Calculated properties

When rutile TiO2 with 1 Al for Ti and 1 Ta for Ti in 8 formula units (lowest arrangement found, (101) film clamped to the lattice of MoO2, space group P1, the ideal rutile cell's axes) is calculated with PBEsol on r²SCAN+rVV10 geometries (remark: not checked against measurements; for one orientation of the dopants), the average tantalum Born charge along a is 6.43 e, the mean Born effective charge Z*bb of Ta is 6.54 e, the mean Ta Born charge Z* parallel to the c axis is 8.49 e, the average oxygen Born charge along a is -2.52 e, the mean Born effective charge Z*bb of O is -2.65 e and the mean O Born charge Z* parallel to the c axis is -3.35 e.